Computed values

* self-trapped holes (a peroxide at charge +2) in amorphous In-Ga-Zn oxide (In:Ga:Zn = 4:2:3): HISS (remark: a learned potential made the glass; not checked against measurements, and a related check on crystals missed) inter-site SD of the +2/0 charge transition level (CTL) for sites at the top of the VB 0.19 eV, σ[ε(+2/0) − E_v] across sites at the VBM 0.17 eV
* self-trapped holes (a peroxide at charge +2) in amorphous In-Ga-Zn oxide (In:Ga:Zn = 1:4:1): hybrid DFT (HSE06) (remark: a learned potential made the glass; not checked against measurements, and a related check on crystals missed) inter-site SD of the +2/0 charge transition level (CTL) for sites at the top of the VB 0.23 eV, σ[ε(+2/0) − E_v] across sites at the VBM 0.25 eV